First-principles data

HSE06 on r2SCAN geometries run on GaAs (F-43m) with Si on 6.25% of the Ga sites (1.4×10²¹ cm⁻³), periodic array of neutral dopants, at the undoped r2SCAN lattice, no spin-orbit coupling (remark: this method missed its lab check) finished: BM shift (undoped host, RBA, same electron density n) = 0.907 eV, optical effective mass of the undoped host in the rigid-band approximation at the same electron concentration = 0.235 m_e, unscreened ħω_p (undoped host, rigid bands, same electron concentration) = 2.84 eV
PBE0-D3(BJ)//ωB97X-D3(BJ) run on gaseous Pb(OH)2, name: dihydroxolead (remark: not checked against measurements) finished: vertical IE = 9.83 eV, adiabatic ionisation energy = 9.35 eV, EA (vertical) = 0.50 eV, adiabatic electron affinity (AEA) = 0.74 eV, anion vertical detachment energy = 1.01 eV
r2SCAN+rVV10 run on (0001) LaF3, ligand transfer F* + TiCl4 → Cl* + TiFCl3, which hands Cl to a top La atom (originally bonded to 9 F), surface area of 1.33 nm² per cell (remark: not checked against measurements; other bonds change too) finished: E_rxn, isolated reactants to isolated products = -0.37 eV, final-state energy before desorption, relative to the separated reactants = -1.67 eV, reaction energy of the product desorption step = 1.30 eV
DFT (r2SCAN) run on Si substituting for Ir at the Σ5 (310)[001] symmetric tilt grain boundary in IrAl with the CsCl structure, substitutional at the most open Ir site, one solute per 0.85 nm² (remark: not checked against measurements; the solute relaxes over 1 Å off that site) finished: impurity segregation energy with respect to a substitutional lattice site in bulk IrAl (negative if bound) = -2.59 eV
HSE06 on r2SCAN+rVV10 geometries run on vacancy of Li at the 180° domain wall on (11-20) in R3c LiNbO3, Y-type domain wall, defect charge -1, position (0.25, 0.25, 0.25) referred to the paraelectric parent's rhombohedral cell, one defect per 82 Å² in the wall plane (remark: not checked against measurements; uncorrected for its images' field, which can attract the wall) finished: energy barrier for the DW to step through the point defect, easy direction of motion = 0.082 eV, domain-wall step barrier through the defect, harder direction = 0.143 eV, overall migration barrier of the domain wall past the defect in the easier direction = 0.315 eV, maximum cumulative energy rise as the domain wall passes the defect, harder direction = 0.318 eV
r2SCAN+rVV10 run on (000-1) surface of 4H-SiC with H adsorbed on the remaining sites, reaction H(g) + NH2* → NH* + H2(g) (abstraction by a radical) at a surface C atom, with H bonded to a neighboring C, cell area 0.98 nm² (remark: not checked against measurements) finished: adsorption energy prior to reaction (negative values indicate binding) = -0.15 eV, E(separated products) − E(separated reactants) = -0.63 eV, reaction energy ΔE from non-interacting reactants to adsorbed products, desorption not included = -0.70 eV, energy cost of releasing the product molecule from the surface into the gas phase = 0.07 eV
RPBE ΔSCF on r2SCAN+rVV10 geometries run on clean Mo(110), C atom (bonded to H and 2 N, and to Mo of the surface) of intact adsorbed imidazole, θ = 0.89 nm⁻² (remark: its lab check passed, but had no case like this) finished: C 1s binding energy (referenced to the Fermi level, calibrated to one measured line) = 285.19 eV
optB88-vdW//rev-vdW-DF2 run on surface reaction CH2NH_ads → CH2N_ads + H_ads on single-crystal Ru(10-11) (remark: the same calculation in rev-vdW-DF2 missed its lab check) finished: Ea from the adsorbed reactant = 1.16 eV, apparent activation barrier, referenced to the gas-phase reactant = -1.14 eV
harmonic transition-state theory on optB88-vdW//rev-vdW-DF2 run on reaction SiH2Cl2* → SiH2Cl* + Cl* on Si-terminated ZrSi2(021) (axes c < a < b) (remark: the same calculation in rev-vdW-DF2 missed its lab check on barriers; DFT didn't follow the whole path) finished: log₁₀ of the forward rate constant kf (s⁻¹) at 200 °C = 9.9, log₁₀ of the forward rate constant kf (s⁻¹) at 300 °C = 10.3, log₁₀ of the forward rate constant kf (s⁻¹) at 400 °C = 10.6, log10 of the reverse rate coefficient in s⁻¹ per surface site at 300 °C, for unit coverages of the reacting species = -2.0, base-10 logarithm of the reactive sticking coefficient at 300 °C = -1.8
r2SCAN+rVV10 run on H-passivated Ge(001)-(2×1) with −1.5% biaxial in-plane strain, reaction H* + H* → H2(g) (recombinative desorption; both atoms leave one Ge atom) with both atoms from the first of two neighbouring top atoms that aren't dimerised (GeH-H and GeH-H), A = 2.48 nm² per surface cell (remark: not checked against measurements; includes a rearrangement after desorption) finished: E_des (product) = -0.15 eV
r2SCAN+rVV10//rev-vdW-DF2 run on Al(CH3CH(CH2)CH3)2(Me-amd) adsorbed on Al/Ni-terminated NiAl(110), Me-amd: N,N'-dimethylacetamidinate (remark: the same calculation in rev-vdW-DF2 missed its lab check on binding energies) finished: harmonic ΔG_ads at 200 °C, 10 Pa = 0.03 eV, harmonic ΔG_ads at 300 °C, 10 Pa = 0.38 eV, harmonic ΔG_ads at 400 °C, 10 Pa = 0.72 eV
hybrid DFT (HSE06) run on tellurium-I, hydrogen at an interstitial site (H(i)) finished: distance between H and its nearest neighbor Te in the +1 charge state = 1.68 angstrom, distance between H and its nearest neighbor Te in the 0 charge state = 1.89 angstrom, distance between H and its nearest neighbor Te in the -1 charge state = 1.89 angstrom
scalar-relativistic r2SCAN run on niobium–silver neutral-atom pair in isolation, unrestricted formalism, lowest electronic state obtained finished: expectation value of S² at a separation of 1.3 Å = 6.02, expectation value of S² at a separation of 1.4 Å = 6.01, expectation value of S² at a separation of 1.5 Å = 6.01, expectation value of S² at a separation of 1.6 Å = 6.01, expectation value of S² at a separation of 1.8 Å = 6.01, expectation value of S² at a separation of 2 Å = 6.02
DD-PBE0 on HSE06 geometries run on diamond cubic Si in Fd-3m, Ge on Si's site next to N on Si's site, charge 0, spin 1/2, about C3v symmetry, nucleus: Si with 3 Si at 2.34 to 2.35 Å and 1 Ge at 2.37 Å, 2.37 Å from the atom with the most spin, mean of 3 alike (remark: sensitive to the k-mesh; the isotropic part lacks core polarization) finished: ²⁹Si Fermi contact term = 5.37 MHz, anisotropic part b of the silicon-29 hyperfine interaction (where A∥ = a + 2b) = -2.63 MHz
r2SCAN + transition-state theory with a kT/h prefactor run on an O vacancy near the interface of amorphous Al2O3 on amorphous In3GaZn2O8, 6.6 Å into the amorphous In3GaZn2O8 from interface 2, total charge +1, reaction: H in the O vacancy → the vacancy + H on a nearby anion (remark: one path at one site in one model; an end point may not be fully relaxed; not checked against measurements) finished: base-10 logarithm of the zero-point-corrected forward rate in s⁻¹ at 125 °C = 5.2, base-10 logarithm of the zero-point-corrected forward rate in s⁻¹ at 400 °C = 8.6
RPBE//r2SCAN+rVV10 run on CuCl2 bulk in C2/m, etch reaction CuCl2(s) + N2H4(g) → CuCl2(N2H4)(g) (remark: only r2SCAN+rVV10 has a lab check's verdict) finished: energy of the overall reaction per atom removed = -0.45 eV